Simulation summary

TASK run on V_O near the SiO2/Al0.25Ga0.75N interface on the polar faces of Al0.25Ga0.75N, depth 4.7 Å in a-SiO2 from interface 2 with the N face (000-1) of Al0.25Ga0.75N, site with 2 Si neighbours (remark: one site in one model; its rebonding leaves an atom further out short of a bond; the same calculation in HSE06 missed its lab check) finished: E(+2/0) − EV, with EV of Al0.25Ga0.75N = 1.28 eV
HSE06 run on •N≡Ga2Al dangling bond with an added F, near the interface of Si3N4 on polar-face Al0.25Ga0.75N, 1.1 Å from the Si3N4/N-face Al0.25Ga0.75N(000-1) interface (interface 2), on the Al0.25Ga0.75N side (remark: one site in one model; a lower structure may be missing; the passivant doesn't stay bonded at the defect; the defect moves or rebonds away from this site; its depth differs with its charge; this method missed its lab check) finished: E(-1/-2) − EV, with EV of Al0.25Ga0.75N = 2.15 eV